According to PBEsol on r²SCAN geometries, dissolved Be in Ni<sub>3</sub>Si in Pm-3m (rich limits set by the pure elements or spontaneous vacancies, ignoring other compounds) (remark: not checked against measurements) has an equilibrium activation energy for diffusion by the interstitial mechanism, relative to its most stable site (Ni-rich limit) of 3.77 eV and an equilibrium activation energy for diffusion by the interstitial mechanism, relative to its most stable site (Si-rich limit) of 4.00 eV. At the r²SCAN ΔSCF level, Si on Hf's site next to interstitial Li in monoclinic HfO2 in P21/c (charge -1, atom: Li with 5 O at 1.95 to 2.23 Å, 1 Si at 2.21 Å and 4 Hf at 2.65 to 2.81 Å, part of the defect) (remark: such values missed their lab check, which had only other elements) shows a Li 1s XPS chemical shift vs. Li on the Hf site (q = -3) of -0.71 eV, a Li 1s BE shift due to initial-state effects, relative to the Li-on-Hf defect at q = -3 of 0.28 eV and a final-state component of the Li 1s CLS (vs. Li_Hf with q = -3) of -0.99 eV. According to LAK with a full core hole on r²SCAN geometries, an O atom (neighbours In at 2.09 Å (which has 5 O), In at 2.17 Å (5 O), In at 2.19 Å (6 O), In at 2.35 Å (6 O)) in amorphous In-Zn mixed oxide with a molar In-to-Zn ratio of 2:1 (defect-free, quenched sample 7, 1 eV broadening, energy scale calibrated to ZnO's measured peak) (remark: such values missed their lab check; a learned potential made the glass) has an O K-edge onset energy (σ = 0.25 Mb) of 531.61 eV, an O K-edge absorption centroid position in the 528–548 eV window of 538.37 eV, an O K-edge XANES peak energy (peak 1 of 3) of 533.4 eV, an O K-edge photoabsorption peak location (no. 2 of 3) of 536.3 eV and a position of the 3rd of 3 oxygen K-edge X-ray absorption peaks of 538.4 eV. At the HISS level, interstitial H near the interface of SiO2 on Si(111) (0.8 Å into the Si from interface 1, bonded to 2 Si at charge +1, bonded to 1 Si at charge -1) (remark: one site in one model; a metastable level in HSE06; its depth differs with its charge; the same calculation in HSE06 missed its lab check) shows a (0/-1) charge transition level above the Si VBM of 1.13 eV.